crystal	symmetry	system	method	(0/1−) acceptor level above the valence band [eV]	(0/1−) acceptor level below the conduction band [eV]
ordered BeGeAs1.5P0.5	C2, No. 5	Al_Ge center	r2SCAN with HSE06 band edges	0.04	1.29